Calculated properties

formula & space group & case & method & outward displacement from the bulk position normal to the vicinal surface [Å] & average bond length change relative to bulk [%] \\
\hline
titanium nitride (TiN) & Fm-3m, #225 & close-packed A-type step (square microfacet) on the N-terminated (111) surface, unreconstructed single-layer step, vicinal (112) surface, terrace width 6.9 Å, most stable edge termination in PBEsol at mid-range chemical potentials, lowest-coordinated atom 3-fold N, deficit of 0.33 N atoms per period relative to bulk plus terraces, for the 5-fold coordinated N atom (cutoff 2.53 Å) & PBEsol & -0.09 & -0.5 \\
Ni-Al compound NiAl & Pm-3m, #221 & [1-11]-oriented step edge on the (110) face, vicinal (3 2 -1), 5.8 Å terraces, step height 1 ML, no reconstruction, Al site with CN = 8 for r$_{cut}$ = 2.98 Å & PBEsol & -0.05 & -0.7 \\